Compound & Symmetry & Case & Theory & Remark & Surface energy σ [J/m^2] \\
\hline
alumotantite (aluminum tantalate) & - & (010) surface plane & DFT-r2SCAN & - & 1.41 \\
N$_{4}$P$_{2}$Sn (010) surface & #35 & - & r2SCAN+rVV10 & - & 1.64 \\
BPtRe$_{5}$ (113) surface & #63 & - & DFT-r2SCAN & - & 3.07 \\
O$_{25}$W$_{8}$ (201) surface & #81 & - & DFT-r2SCAN & - & 0.69 \\
IrVZr (211) surface & #38 & - & DFT-r2SCAN & - & 2.60 \\
Ti3IrO & Pnma & (010) surface & DFT-r2SCAN & - & 2.02 \\
BaIrTe$_{3}$ (102) surface & #62 & - & DFT-r2SCAN & - & 0.48 \\
LuNiSi$_{2}$ (001) surface & #63 & nonmagnetic calculation & DFT-r2SCAN & - & 1.52 \\
Al$_{4}$K$_{2}$Si$_{4}$Sr (001) surface & #139 & - & DFT-r2SCAN & - & 0.10 \\
W4IrB4 & C2/m & (31-1) surface & DFT-r2SCAN & - & 2.46 \\
BaLu$_{2}$O$_{4}$ (130) surface & #63 & - & DFT-r2SCAN & - & 0.80 \\
PtTi$_{3}$ (321) surface & #223 & - & DFT-r2SCAN & - & 2.22 \\
CsSi$_{20}$Sr$_{3}$Zn$_{3}$ (211) surface & #131 & - & DFT-r2SCAN & - & 0.91 \\
CuGd$_{12}$In$_{3}$O$_{24}$ (0001) surface & #148 & - & DFT-r2SCAN & - & 1.17 \\
tungsten diboride (WB$_{2}$) & #59 & (210) surface plane & DFT-r2SCAN & - & 3.47 \\
VW (221) surface & #227 & - & DFT-PBEsol & - & 3.43 \\
ordered RhIn$_{0.5}$Al$_{0.5}$ (103) surface & #123 & - & r2SCAN+rVV10 & - & 1.97 \\
gallium arsenate (GaAsO$_{4}$) & #113 & (100) surface plane & DFT-r2SCAN & - & 0.88 \\
NaNbSSe (10-13) surface & #186 & - & r2SCAN+rVV10 & may be polar & 1.17 \\
MgNbO3 & P-3c1 & (10-12) surface & DFT-r2SCAN & may be polar & 1.72 \\
AlBaO$_{6}$SrTa (111) surface & #129 & - & DFT-r2SCAN & - & 1.37 \\
HgMgP$_{4}$Si$_{2}$ (101) surface & #82 & - & DFT-r2SCAN & may be polar & 0.96 \\
KLi2SbTe4 & I-42m & (101) surface & r2SCAN+rVV10 & - & 0.31 \\
B$_{4}$Fe$_{3}$Ga (013) surface & #47 & - & DFT-r2SCAN & - & 1.35 \\
Sc4SiTe3 & P2/c & (10-1) surface & DFT-r2SCAN & - & 0.53 \\
Se$_{2}$Sr$_{3}$Te (130) surface & #71 & - & r2SCAN+rVV10 & - & 0.48 \\
ordered Ga$_{0.5}$Al$_{0.5}$Sb (110) surface & #122 & - & r2SCAN+rVV10 & - & 0.72 \\
Ti3BO & Pmn21 & (031) surface & DFT-PBEsol & - & 2.55 \\
Ba$_{3}$CaMg$_{2}$Sn$_{3}$ (001) surface & #129 & - & DFT-r2SCAN & - & 0.31 \\
Si$_{2}$ThY (110) surface & #11 & - & DFT-r2SCAN & - & 1.21 \\
nickel(II) nitrate (Ni(NO$_{3}$)$_{2}$) & #154 & (10-11) surface plane & r2SCAN+U+rVV10 & - & 0.21 \\
CuLi$_{2}$Zn (331) surface & #225 & - & DFT-r2SCAN & - & 0.81 \\